Simulation summary

wurtzite ZnO (P63mc), Ag on Zn's site next to a vacancy of Zn, charge -2, spin 1/2, about Cs symmetry, nucleus: Zn with 4 O at 1.89 to 2.00 Å, 2.96 Å from the atom with the most spin, mean of 2 alike by HSE06 (remark: the isotropic part lacks core polarization) → ⁶⁷Zn isotropic hyperfine interaction A_iso -3.51 MHz, axial component (A∥ − A_iso)/2 of the ⁶⁷Zn hyperfine tensor 0.41 MHz